DFT results

oxygen vacancy with 2 incorporated fluorine atoms near the interface of amorphous HfO2 on amorphous In2O3 (depth in a-In2O3 = 0.6 Å, relative to interface 1) was studied in HSE06 hybrid DFT (remark: one site in one model; a lower structure may be missing; not checked against measurements), where its binding energy (positive if bound) relative to 2 separate atoms of interstitial F 5.8 Å into the amorphous In2O3, Fermi level at the VBM of amorphous In2O3 equals -1.50 eV, its EB (bound if positive) relative to 2 separate interstitial F atoms at 5.8 Å in a-In2O3, for EF = E_midgap(a-In2O3) equals 0.75 eV and its F binding energy, positive when bound, referenced to 2 separate F_i 5.8 Å into a-In2O3, EF at the CBM of a-In2O3 equals 1.98 eV.